MACE-MPA-0 (machine-learned potential) run on (0 0 1) monoclinic LaTaO₄ surface, 3.8 Å thick layer finished: surface energy σ = 0.75 J/m^2
DFT-HSE06 run on ScGe [Pnma], (001) surface, 10.8 Å film (remark: doubtful: it includes the strain energy of another functional's geometry) finished: surface energy σ = 1.71 J/m^2